With r2SCAN+rVV10, we obtain for Sn(NMe2)4 adsorbed on bare amorphous InGaZnO4 (molecularly adsorbed at 0.86 per nm²) (remark: one small patch, and a learned potential made the glass) a net charge of the adsorbed species by Bader partitioning of 0.24 e and a vacuum-level change caused by the adsorbate of -1.42 eV.
With RPBE//rev-vdW-DF2, we obtain for the reaction Ru(tmm)(CO)3* → Ru(CO)3* + tmm* on Ru(0001) precovered with 7.5 H per nm² (1.59 nm² cell, tmm: trimethylenemethane) (remark: DFT didn't follow the whole path) an ETS relative to the gas-phase reactant of -0.13 eV.
With r2SCAN ΔSCF on r2SCAN+rVV10 geometries, we obtain for an N atom (in C16H41HfN4; bonded to 2 C and Hf; N-C 1.46 Å, N-Hf 2.11 Å) of reacted Hf(NEt2)4 (turned into C16H41HfN4 (with H from the slab, on O)) on α-cristobalite SiO2(101) surface with 4.9 single silanol groups per nm² (surface concentration Γ = 0.61 nm⁻²) (remark: not checked against measurements; other products may be lower) a core-level N 1s binding-energy shift (relative to N bonded to 2 C and Hf in gaseous Hf(NEt2)4) of -0.44 eV, an initial-state part of the N 1s shift (relative to N bonded to 2 C and Hf in gaseous Hf(NEt2)4) of 0.08 eV and a final-state (screening) part of the N 1s shift (relative to N bonded to 2 C and Hf in gaseous Hf(NEt2)4) of -0.52 eV.
With HSE06-D3//r2SCAN+rVV10, we obtain for adsorbed H2O on Si(111):OH with every surface Si site bearing one OH (molecularly adsorbed at 0.87 per nm²) (remark: not checked against measurements; an idealized termination) an adsorption energy (negative if bound) of -0.79 eV.
With HISS, we obtain for interstitial Ir in monoclinic HfO2 (P21/c) (net spin 1 μB at charge +4 and 0 μB at charge +3) (remark: an unsure charge correction; this method missed its lab check) a (4+/3+) CTL above the VBM of 1.21 eV and a (4+/3+) CTL below the CBM of 5.37 eV.
Calculations on an Al atom (in C3H10AlN; bonded to H and N, and to Co and Si of the surface) of reacted AlH3(NMe3) (split into C3H11AlN (on Co and Si) and H (on Co)) on adsorbate-free (111) surface of CoSi2 with Si/Co/Si as its top three atomic layers (surface concentration Γ = 0.91 nm⁻²) with r2SCAN ΔSCF on r2SCAN+rVV10 geometries (remark: not checked against measurements; other products may be lower) yield a core-level Al 2p3/2 binding-energy shift (relative to Al bonded to 3 H and N in gaseous AlH3(NMe3), after adding the adsorbate-free surface's work function) of 0.10 eV, an initial-state part of the Al 2p3/2 shift (relative to Al bonded to 3 H and N in gaseous AlH3(NMe3), after adding the adsorbate-free surface's work function) of 2.96 eV and a final-state (screening) part of the Al 2p3/2 shift (relative to Al bonded to 3 H and N in gaseous AlH3(NMe3), after adding the adsorbate-free surface's work function) of -2.86 eV.
Calculations on the reaction (O)2AlEt* + H2O → (O)2Al(OH)* + C2H6 (co-reactant's ligand exchange; following O-H* + AlEt3 → O-AlEt2* + C2H6 and then O-H* + O-AlEt2* → (O)2AlEt* + C2H6; the grafted Al is bonded to one Al, two O and one OH of the surface) on (0001)-oriented α-Al2O3 with a hydroxylated surface, 15.3 bridge-bonded OH per nm² (1.37 nm² slab cell) with RPBE//r2SCAN+rVV10 (remark: r2SCAN+rVV10 missed its lab check on barriers; a higher saddle may lie on the way; the saddle covers only a later part of the step) yield a transition-state energy relative to the adsorbed state of 0.99 eV, an apparent barrier referenced to separated reactants of 0.73 eV and a reverse activation barrier measured from the adsorbed final state of 1.53 eV.
With r2SCAN+rVV10, we obtain for the band of the C-H stretch of CH3 bonded to N (the 2nd highest in wavenumber of 3 such; 2 modes per cell) at the reacting site after the step N-H* + Hf(NEtMe)4 → N-Hf(NEtMe)3* + HNEtMe on AlN(10-10), with one NH2 on each top Al and one H on each top N (0.9 nm² cell) (remark: noisy force constants; the product may have lower forms) a Cartesian force constant of the bonded pair projected onto the bond axis of 27.2 eV/Å².
Calculations on the reaction N-H* + Si2Cl6 → N-Si(SiCl3)Cl2* + HCl on NH2/NH-terminated amorphous Si3N4 (4.3 NH2/nm², 4.3 NH/nm²) (lateral cell area: 1.16 nm²) with ωB97M-V//r2SCAN+rVV10 (remark: not checked against measurements; its edge-sharing tetrahedra may be unusually reactive; one patch of a glass that a learned potential made; the slab has a lower form) yield a reaction energy between isolated reactants and isolated products of -0.47 eV.
Calculations on silicon-doped InAs (F-43m) with a dopant concentration of 6.6×10²⁰ atoms/cm³ (3.7% of the indium replaced) (regular array of uncharged dopant atoms, r2SCAN+rVV10-optimized cell of the undoped host, spin-orbit effects omitted) with LAK on r2SCAN geometries (remark: the same calculation in HSE06 missed its lab check; the band is ill-defined at some k-points; the sampled k-points may miss some valleys) yield an optical m* for n-type carriers of 0.282 m₀ and a ħω_p of 1.79 eV.